Simulation summary

formula	space group	system	theory	remark	result
Zr3TaS8	R-3m	sheet, 2 layers	HSE06+D3(BJ)	-	calculated band-gap energy 0.0 eV
TaMoN	P4/nmm	substitutional zirconium on the tantalum site, sublattice concentration 1/8	r2SCAN+SOC	-	energy of substitution -1.3 eV
NiIn6Bi2(10-10) slab	P-62m	slab thickness = 13.8 Å	r²SCAN	-	avg. NN distance r_NN 2.826 angstrom; separation of the film's two opposite outermost atomic planes 11.58 angstrom; separation of the closest pair of atoms 2.639 angstrom
MgHg3Se2Te2	Cmm2	substitutional sulfur on the selenium site, sublattice concentration 1/8	r²SCAN	-	energy of substitution 0.0 eV
anticotunnite Li2O	-	substitutional cadmium on the lithium site (3-fold site), sublattice concentration 1/32	r2SCAN+rVV10	-	energy of substitution 5.0 eV
Mg3YNi8	R3m	substitutional cadmium on the magnesium site (next to 4 Mg and 12 Ni), sublattice concentration 1/12	vdW-DF	doubtful: it includes the strain energy of another functional's geometry	energy of substitution 0.8 eV
SrPt2B	P3212	substitutional phosphorus on the boron site, sublattice concentration 1/9	r2SCAN+SOC	-	density of states N(E) averaged over approximately E_F ± 0.4 eV 0.325 states/eV per atom
Sc2ZnGa(110) slab	Fm-3m	slab thickness = 4.7 Å	N12	doubtful: it includes the strain energy of another functional's geometry	surface energy σ 1.5 J/m^2